Computed values

- Ga$_{2}$AsBi [P3m1]: LDA (remark: without LO-TO splitting) highest optical phonon frequency at Γ 250 1/cm
- Ni$_{2}$GeSi [Pmn2$_{1}$]: PBE (remark: without LO-TO splitting) highest optical phonon frequency at Γ 378 1/cm
- Na$_{2}$LiSbO$_{4}$ [P-6m2]: PBEsol (remark: without LO-TO splitting) highest optical phonon frequency at Γ 781 1/cm
- In$_{4}$GaP$_{2}$As$_{3}$ [R3m]: PBEsol (remark: without LO-TO splitting) highest optical phonon frequency at Γ 315 1/cm
- BiSb$_{3}$Se$_{2}$Te$_{4}$ [Cm]: PBE (remark: without LO-TO splitting) highest optical phonon frequency at Γ 171 1/cm
- RuCoAl$_{2}$ [P4/mmm]: MACE-MPA-0 (machine-learned potential) (remark: without LO-TO splitting) highest optical phonon frequency at Γ 356 1/cm
- TaNbC$_{2}$ [C2/m]: PBEsol (remark: without LO-TO splitting) highest optical phonon frequency at Γ 682 1/cm
- NbMo$_{5}$ [Cmmm]: PBEsol (remark: without LO-TO splitting) highest optical phonon frequency at Γ 267 1/cm
- Lu$_{3}$Pt$_{2}$NiBi$_{3}$ [Imm2]: PET-OMat-S+D3(BJ) (machine-learned potential) (remark: without LO-TO splitting) highest optical phonon frequency at Γ 177 1/cm
- CdZn4S5 [I-4m2]: PBE (remark: without LO-TO splitting) highest optical phonon frequency at Γ 317 1/cm
- GeSSe [P3m1]: PBE+D3(BJ) (remark: without LO-TO splitting) highest optical phonon frequency at Γ 355 1/cm
- In$_{2}$PAs [I-42d]: PET-OMAD-S (machine-learned potential) (remark: without LO-TO splitting) highest optical phonon frequency at Γ 318 1/cm